Computed values

DFT-r2SCAN run on Ca2PdAu in Fm-3m finished: density ρ = 7.06 g/cm³, E_hull (compound itself excluded from the hull) = 37 meV atom⁻¹, energy of cohesion = 3.67 eV per atom, density of states at the Fermi level = 0.51 per eV per atom